First-principles data

With r2SCAN, we obtain for Nb6Cu7 (R-3m) a DOS within ~0.4 eV of E_F of 0.960 states/eV per atom. With MACE-MPA-0 (machine-learned potential), we obtain for a Co dopant on a Ni site (site 1 of 4) in Ti4Ni4Ge3Si5 (Pm) (substitution level 1/8) a ΔE_sub of 0.1 eV.